DFT results

## Ge2SbInTe5 [#156], P3m1 configuration, 10% heteroatomic pairs
PET-OMat-S (machine-learned potential) results
remark: doubtful: it includes the strain energy of another functional's geometry
energy relative to the P3m1 ordering with 20% unlike pairs: 1.402 meV atom⁻¹

## ZrSnSe4 [#12], uniaxial strain ∥ [001]: -1%
PBE+D3(BJ) results
strain-induced change in total energy: 0.602 meV atom⁻¹
applied uniaxial stress (σ > 0 for tension): -0.753 GPa

## Hf2Ni3Si4 [#64]
MACE-MPA-0 (machine-learned potential) results
cell volume per atom: 14 Å³ per atom

## CoNiCu [#8], uniaxial strain ∥ [010]: -2%
PBEsol results
unit cell dimension a: 9.178 Å
b-axis length: 2.410 Å
c-axis lattice parameter: 5.970 Å
density: 9.435 g/cm³
mean nearest-neighbour distance: 2.402 Å
minimum distance from Co to its nearest neighbors: 2.386 Å